Computed values

| Compound | Space group | Functional | States at Fermi level with spin-orbit coupling [per eV per atom] |
|---|---|---|---|
| Ca4PdAu2 | R-3m | DFT (r2SCAN) | 0.62 |